{"formula": "CuC₄N₂H₄Cl₂", "case": "point defect Hg_Cu in a sheet, 1/4 substitution", "xc": "HSEsol", "IP [eV]": 6.60}